DFT results

Q: What does PET-MAD-S 1.6+D3(BJ) (machine-learned potential) give for Sb₂STe₂ (space group C2/m)?
A: The cell volume per atom is 30.0 Å³ per atom.

Q: What does r2SCAN+D3(BJ) give for In2GaP2Sb (space group P1)?
A: The cell volume per atom is 26.1 Å³ per atom.

Q: What does PBEsol give for HfPd5Zn (space group P4/mmm)?
A: The wavenumber of the lowest-lying optical phonon at the Brillouin zone centre (negative if imaginary) is 103.1 cm⁻¹, the e-ph resistivity at 300 K (I ∥ ab) is 11.42 uOhm cm, the c-axis ρe-ph at 300 K is 13.78 uOhm cm, the total EPC strength λ is 0.219 and the average distance an electron travels between collisions at 300 K is 13.88 nm.

Q: What does HSE06 give for Ca₃GaO (space group Pm3̄m) ((001)-plane biaxial strain: +0.8%)?
A: The mean density of states in a window of roughly ±0.2 eV centred on EF is 0.517 states/eV per atom.

Task: estimate the MACE-MPA-0 (machine-learned potential) result for VCu2Zn (space group P4/mmm).
Answer: polycrystalline shear modulus in the Voigt-Reuss-Hill approximation 36.93 GPa, isotropic Young's modulus in the Voigt–Reuss–Hill (VRH) scheme 101.3 GPa, elastic modulus C11 221.8 GPa, elastic modulus C12 51.22 GPa, elastic modulus C13 115.1 GPa and elastic modulus C33 182.3 GPa

Q: What does HSE06 give for Ti₃Cu (space group P4/mmm) (remark: without LO-TO splitting)?
A: The highest optical phonon frequency at Γ is 267 cm⁻¹.

Task: estimate the r²SCAN result for PbTe2 (space group I4/mcm).
Answer: cell parameter a 7.051 Å, c lattice constant 8.159 Å, crystallographic density Dx 7.572 g/cc, average distance from each atom to its closest neighbor 2.988 Å, smallest first-neighbour distance of lead 3.405 Å and longest center-to-vertex distance in the Pb coordination polyhedron 3.405 Å

Q: What does PET-OMat-S (machine-learned potential) give for Ni₂Co₃Pd (space group P6̄m2) ((112̄0)-plane biaxial strain: -1%)?
A: The strain energy is 2.347 meV atom⁻¹ and the direction-averaged in-plane stress σip (positive for tension) is -3.199 GPa.